Computed values

thermal ALD of Ni on Ni(111) from NiCl2, then SiH4, doses: 10 Pa for 2 s then 100 Pa for 10 s, with 5 s purges by a mean-field microkinetic model on rev-vdW-DF2 (worse than guessing on published processes) (remark: this model missed its lab check; growth may be false or begin too cold, as the functionals may put it too far downhill; some by-products' volatility is assumed; self-limited growth; growth may be false, as a reactant would probably just condense) -> net number of Ni atoms deposited per unit area per cycle at 200 °C 27 atoms/nm²